monoclinic hafnium(IV) oxide (space group P21/c), interstitial N atom, charge +2, spin 1/2, about C1 symmetry, nucleus: O with 1 N at 1.36 Å and 3 Hf at 2.24 to 2.42 Å, 1.36 Å from the atom with the most spin by HSE06 → ¹⁷O HFC principal value A_ii (lowest in magnitude) 6.28 MHz, intermediate-magnitude principal value of the ¹⁷O hyperfine tensor 8.73 MHz, ¹⁷O principal hyperfine coupling constant (largest in magnitude) -58.1 MHz, core-polarisation term of the isotropic ¹⁷O HFCC 15.5 MHz
CH3CHCH2 adsorbate on Ru(10-15) by detailed balance with unit sticking on rev-vdW-DF2 (remark: this method missed its lab check on binding energies) → log10 of the thermal desorption rate constant k_des in s⁻¹ at 200 °C -2.1, log10 of the thermal desorption rate constant k_des in s⁻¹ at 300 °C 1.2, log10 of the thermal desorption rate constant k_des in s⁻¹ at 400 °C 3.5
orthorhombic Pca2_1 ZrO2 with Y and Sc on 6.25% and 6.25% of the cation sites and compensating V_O on 3.12% of the O sites, fully relaxed Zr28Y2Sc2O62 supercell, one special quasi-random structure by HSE06 on r2SCAN+rVV10 geometries (remark: not checked against measurements; a more distorted form of the stress-free polar phase is lower) → calculated bandgap (counting any defect levels) 5.1 eV
otherwise clean GaN(10-10), band of the bend of GaH bonded to three N (mixed with the skeletal bend at NH bonded to three Ga; one mode per cell) at the reacting site before the step H* + H* → H2(g) (at two bonded surface atoms (Ga-H and N-H)), 1.3 nm² cell by r2SCAN+rVV10 → harmonic frequency 643 cm-1
the reaction Mo((CH3)3CN)(N(CH3)2)2* → Mo(N(CH3)2)2* + (CH3)3CN* on Si-terminated tetragonal MoSi2(112) by optB88-vdW//rev-vdW-DF2 (remark: the same calculation in rev-vdW-DF2 missed its lab check; the barrier may be far too high, as the path may not begin at the reactant's lowest pose) → intrinsic activation energy of the surface step, from the adsorbed reactant 0.95 eV
the gas-phase ion-pair formation e⁻ + SnF2(OH) → SnF2⁺ + OH⁻ + e⁻ by r2SCAN-D4//ωB97X-D3(BJ) (remark: not checked against measurements) → minimum energy thermochemically required for the reaction at 0 K 10.99 eV
dinickel silicide (space group Pnma), hydrogen displaced off-center from the nickel lattice site, 4c nickel site, first neighbor a silicon atom 2.32 Å away by r²SCAN (remark: not checked against measurements) → ΔE_f relative to the most stable H site (Ni-rich limit set by E_f = 0 for a native defect) 1.51 eV, ΔE_f relative to the most stable H site (Si-rich limit set by E_f = 0 for a native defect) 0.00 eV, E_f − E_f,min for H sites at mid-range chemical potentials 0.23 eV
β-trisilicon tetranitride (space group P63/m), Si-site C paired with an interstitial H atom, charge -3, C1 symmetry, local vibrational mode: the highest of 3 found about its light atoms, mainly a stretch of C-H by HSE06 at r2SCAN's lattice (remark: further local modes may be missing) → harmonic vibrational frequency 3271 cm-1
gaseous trihydrido(trimethylamine)aluminium (AlH3(NMe3)), C atom (bonded to 3 H and N; one of 3 alike), isolated molecular species by r2SCAN ΔSCF on r2SCAN+rVV10 geometries (remark: its lab check passed, but lacked some of these elements) → vacuum-referenced C 1s core-level binding energy calibrated against one experimental peak 292.14 eV, C 1s CLS relative to C coordinated to 4 H in an isolated CH4 molecule 1.30 eV, initial-state part of BE(C 1s) − BE(1s of C bonded to 4 H in CH4 gas) 1.95 eV, screening term in ΔE_B(C 1s) relative to C bound to 4 H in CH4(g) -0.65 eV
corundum (aluminum(III) oxide), Al-site W by DD-RSH-CAM → free-to-bound emission linewidth at 300 K (hole capture in charge state 0) 0.80 eV
gas-phase reaction Sr(dmap)2 + H2O → Sr(OH)(dmap) + Hdmap, dmap: 1-dimethylamino-2-propoxo by PBE0-D3(BJ) → transition-state imaginary wavenumber (magnitude) 529 cm-1, r‡(O···H), breaking 1.189 Å, r‡(Sr···O), breaking 2.492 Å, R_TS(O-H) for bond formation 1.233 Å, R_TS(Sr-O) for bond formation 2.437 Å
SiO2 (amorphous), reaction Si-O + H2O → Si-OH + H-O of one molecule with one Si-O bond, saddle-point geometry for one typical bond, originally r(Si–O) = 1.63 Å, θ(Si–O–Si) = 142°, CN(attacked Si) = 4 O, CN(leaving O) = 2 Si by r2SCAN+rVV10 (remark: a learned potential made the glass) → interatomic distance from the attacked Si center to the leaving-group O 1.93 Å, Si···O separation of the attacked centre and the guest molecule's O 1.79 Å, internuclear distance r from the transferred H to the O of the attacking molecule 1.54 Å, separation between the departing oxygen and the hydrogen being transferred 1.03 Å
PH on the Al/Co-terminated (110) surface of CoAl by rev-vdW-DF2 → d_min(P–Co), adsorbate P to surface Co 2.12 Å, d_min(P–Al), adsorbate P to surface Al 2.56 Å, intramolecular P–H bond length of the adsorbed species 1.43 Å
clean Cu(111), reaction Hf(NMe2)4 → Hf(NMe2)3* + NMe2* (Hf(NMe2)4 = tetrakis(dimethylamido)hafnium) at a full inhibitor layer of methanethiol (bound by MeSH → CH3S* + ½ H2; 6.1 per nm²), supercell area of 1.48 nm² by r2SCAN+rVV10 (remark: not checked against measurements; a surface atom is drawn up, over an unknown barrier; an unconfirmed saddle) → apparent activation energy relative to the separated reactants 1.66 eV, activation barrier from the adsorbed state 2.33 eV
gas-phase ion-pair formation e⁻ + ScCl2(NHMe) → ScCl2⁻ + NHMe⁺ (rearranged) + e⁻ by r2SCAN-D4//ωB97X-D3(BJ) (remark: not checked against measurements) → minimum energy thermochemically required for the reaction at 0 K 8.79 eV
Cu-Al compound Cu2Al3 (space group P-3m1), nitrogen displaced off-center from the copper lattice site by RPBE (remark: not checked against measurements) → ΔE_f relative to the most stable N site (Cu-rich limit set by E_f = 0 for a native defect) 0.00 eV, ΔE_f relative to the most stable N site (Al-rich limit set by E_f = 0 for a native defect) 0.00 eV, E_f − E_f,min for N sites at mid-range chemical potentials 0.00 eV
hydroxylated rutile SnO2(110), with 4.7 terminal OH and 4.7 bridging OH per nm², (dimethylamino)trimethylsilane adsorbed, 1.29 nm² slab cell, gas phase at 10 Pa by transition-state theory on optB88-vdW//r2SCAN+rVV10 (remark: not checked against measurements; a lower, reacted state exists; sensitive to the slab's thickness) → log10 of the equilibrium fractional coverage of the molecular (non-dissociated) precursor state at 250 °C, ignoring its reactions -5.5
NiSi2 (space group Fm-3m), free-standing 0.76 nm thick (110) film, 4 atomic layers by PBEsol on rescaled r2SCAN geometries (remark: this method missed its lab check on elements' work functions) → work function Φ 4.65 eV
SiH2Cl adsorbate on the silicon-terminated (111) face of C54-structured TiSi2 already covered by 8.8 additional silicon atoms per square nanometer, A = 1.36 nm² by rev-vdW-DF2 → Bader net charge Q_ads 0.09 e, ΔWF on adsorption -0.11 eV, highest-frequency harmonic mode of the adsorbate 2168 cm-1
cobalt metal (space group P63/mmc), freestanding 0.87-nm-diameter nanowire oriented along the [2-1-10] direction, 14 atoms/cell by RPBE on rescaled PBEsol geometries → largest atomic moment, m_max 1.84 μB, lowest signed atom-resolved magnetic moment (positive along the largest moment) 1.66 μB, sum of local magnetic moments per 14-atom cell 24.82 μB
amorphous InGaZnO4 with 6.9 OH groups/nm², O atom (in CH4GaO; bonded to H and Ga, and to Ga of the surface) of the adsorbed product of the step O-GaMe2* + H2O → O-GaMe(OH)* + CH4 (earlier: GaMe3 binds at O-H and loses Me as CH4), adsorbate coverage of 0.86 per nm² by PBEsol ΔSCF on r2SCAN+rVV10 geometries (remark: its lab check passed, but had no case like this; one small patch, and a learned potential made the glass; the surface is metastable, as it has a lower form; the product may have lower forms) → O 1s core-electron binding energy (CEBE) from the adsorbate-free substrate's vacuum level on a scale anchored to one measured line 537.59 eV, oxygen 1s core-electron binding energy shift (ΔCEBE) from the same level in the substrate 2.95 eV
elemental silicon (space group Fd-3m), ordered alloy with Se substituting for 1 of 16 Si atoms, cell formula Si15Se, SG F-43m, charge 0, tensile axis [111], other σ_ij = 0 by GGA-PBEsol (remark: not checked against measurements; earlier instabilities weren't tested) → ideal tensile strength (first maximum of the true stress) 15.1 GPa, engineering tensile strain at peak stress 17.5 %, solute-induced relative change in the host's ideal strength in tension -25.5 %
B2 RuAl (space group Pm-3m), Cu on Ru's site by RPBE (remark: not checked against measurements) → Ω_rel -0.3 Å3, formation energy sensitivity to equibiaxial tensile strain in the (001) plane, ∂E_form/∂ε 4 meV/%, formation energy change per unit tensile strain under [100] uniaxial stress 1 meV/%
an isolated pair of neutral Ag and I atoms, lowest electronic state found, relative to the separate atoms by scalar-relativistic ωB97M-V (remark: not checked against measurements) → interaction energy at a separation of 0.8 Å 700.6 eV, interaction energy at a separation of 0.9 Å 447.7 eV, interaction energy at a separation of 1 Å 284.1 eV, interaction energy at a separation of 1.1 Å 179.6 eV, interaction energy at a separation of 1.2 Å 113.9 eV, interaction energy at a separation of 1.3 Å 72.68 eV
N2O adsorbed on bare Si0.5Ge0.5(100), with buckled dimers (p(2×2)), coverage 0.82 per nm², intact by r2SCAN+rVV10 (remark: one random arrangement of the alloy; at best metastable, as a reacted form is lower in r2SCAN+rVV10) → d_min(N_ads-Si_surf) 1.93 Å, largest change in N-O bond length on adsorption -0.011 Å, largest N-N bond length change, adsorbed minus free molecule 0.006 Å
B1-phase AlN with Sc occupying 20.8% of cation sites, fully relaxed Al38Sc10N48 supercell, one special quasi-random structure by GGA-PBEsol (remark: the same calculation in r2SCAN+rVV10 missed its lab check) → ΔE vs. wurtzite (B4) 94.3 meV per formula unit
As substitution for Si at the (114)[1-10] symmetric tilt GB in C11b-type WSi2, most stable site, solute coverage of 1 atom per 0.82 nm² by r²SCAN → nearest W neighbor distance of the As solute 2.50 Å, nearest Si neighbor distance of the As solute 2.73 Å, Bader charge on the As solute atom -0.55 e, Voronoi volume of the As solute 15.1 Å3
In-Ga-Zn oxide (amorphous, 2:1:3 metal atomic ratio), 12 O atoms (those within 4 Å of the defect) at an O vacancy (charge +2; the missing O was bonded to 1 In, 1 Ga and 2 Zn; nearest metals Zn at 1.8 Å, In at 2.1 Å, Zn at 2.5 Å, Ga at 2.7 Å and Zn at 3.1 Å) by r²SCAN (remark: not checked against measurements; a learned potential made the glass; includes a lasting rearrangement of the glass; without the cell's charged background, about 0.2 eV higher per unit of positive charge) → mean O 1s binding energy shift in the initial-state approximation, relative to the same atoms without the defect 0.20 eV
Σ3 (112)[1-10] symmetric tilt CSL boundary in CsCl-type RhAl with Al substituted by Ru, area per solute atom of 0.87 nm² by GGA-PBEsol (remark: not checked against measurements; a lower, rearranged form isn't counted) → minimum segregation energy over all sites, relative to a substitutional site in bulk RhAl (negative if bound) -1.08 eV
In-Ga-Zn oxide (amorphous, 2:2:1 metal atomic ratio), O atom (bonded to 1 In, 2 Ga and 1 Zn at 1.88 to 2.14 Å), pristine structure from quench run 1 by HSE06 on r2SCAN geometries (remark: such values missed their lab check; a learned potential made the glass) → nuclear quadrupole coupling constant C_Q of ¹⁷O 1.96 MHz
gallium zinc oxide (amorphous, 1 Ga per 2 Zn), O atom (bonded to 2 Ga and 1 Zn; 3.32 Å from the defect) at an O vacancy (charge +2; the missing O was bonded to 2 Ga and 2 Zn; nearest metals Zn at 1.6 Å, Zn at 2.1 Å, Ga at 2.4 Å, Ga at 2.9 Å and Zn at 3.1 Å) by r²SCAN (remark: such values missed their lab check; a learned potential made the glass; includes a lasting rearrangement of the glass) → nuclear quadrupole coupling constant C_Q of ¹⁷O 5.75 MHz, quadrupolar asymmetry 0.51
In-Ga-Zn oxide (amorphous, 2:1:2 metal atomic ratio), Ga atom (bonded to 5 O; 3.91 Å from the defect) at an O vacancy (charge 0; the missing O was bonded to 1 In, 1 Ga and 1 Zn; nearest metals Zn at 1.7 Å, In at 1.8 Å, Ga at 2.4 Å, Zn at 2.9 Å and In at 3.2 Å) by LAK on r2SCAN geometries (remark: such values missed their lab check; a learned potential made the glass) → ⁷¹Ga QCC (C_Q) -17.9 MHz